ZrTa2O6(O2) in F222, orthorhombic by r2SCAN meta-GGA => density 6.84 g/cm³, energy above competing phases 167 meV/atom, cohesive energy 6.85 eV/atom